perovskite cell of 8 CaTiO<sub>3</sub> units with co-substitution of 4 Ca by Bi and 4 Ti by Sc, single special quasi-random cell, stress-free bulk, Cc / DFT-PBEsol (remark: not checked against measurements) / calculated energy band gap: 2.60 eV
hexagonal BN, C<sub>N</sub>-V<sub>B</sub> complex, at the measured lattice, charge -1, spin 1/2, about C1 symmetry, nucleus: B with 2 N at 1.44 to 1.55 Å and 1 C at 1.69 Å, 1.69 Å from the atom with the most spin / r²SCAN on HSE06 geometries (remark: a lower, rearranged state exists) / ¹¹B nuclear quadrupole coupling eQV_zz/h: 3.40 MHz / spin-up minus spin-down electron count in the atom's Voronoi cell: 0.039 electrons
PF<sub>3</sub>* on Si-terminated IrSi(011) (b < a < c) at a preadsorbed Si coverage of 16.5 nm⁻², surface cell area 1.57 nm² / r²SCAN+rVV10//rev-vdW-DF2 (remark: the same calculation in rev-vdW-DF2 missed its lab check on clean surfaces) / adsorption energy ΔE<sub>ads</sub> (exothermic negative): -0.35 eV
gaseous CuF(hfac), name: fluoro(hexafluoroacetylacetonato)copper / G0W0@ωB97X-D3(BJ)//ωB97X-D3(BJ) (remark: not checked against measurements) / BE of occupied level 1 (levels counted from the highest, degeneracies grouped): 10.8 eV / BE of occupied level 2 (levels counted from the highest, degeneracies grouped): 11.5 eV / BE of occupied level 3 (levels counted from the highest, degeneracies grouped): 12.1 eV / BE of occupied level 4 (levels counted from the highest, degeneracies grouped): 12.6 eV / BE of occupied level 5 (levels counted from the highest, degeneracies grouped): 12.9 eV / BE of occupied level 6 (levels counted from the highest, degeneracies grouped): 13.3 eV